Formula & Space group & Theory & K/μ & Speed of longitudinal sound waves [km/s] & Shear sound velocity [km/s] & Average sound velocity [km/s] & θ_Debye [K] & κph,min [W/mK] \\
\hline
FeSc(AsO4)2 & I-4m2 & r²SCAN+U & 2.28 & 7.50 & 3.95 & 4.41 & 588 & 1.7 \\